crystal; case; method; remark; lowest-formation-energy charge state across the whole amorphous InGaZnO4 band gap [e]
an O vacancy with added F near the interface of amorphous SiO2 on amorphous InGaZnO4 (model 2); 1.2 Å into the amorphous InGaZnO4 from interface 1; HSE06; "one site in one model; shallow levels aren't counted"; 1
F-decorated O vacancy near the interface of amorphous Al2O3 on amorphous InGaZnO4; 0.7 Å deep in a-InGaZnO4, measured from interface 2; HISS; "one site in one model; shallow levels aren't counted"; 1
F-decorated O vacancy near the interface of amorphous HfO2 on amorphous InGaZnO4; 1.1 Å deep in a-HfO2, measured from interface 1; HISS; "one site in one model; shallow levels aren't counted; includes a wider rearrangement of the stack"; 1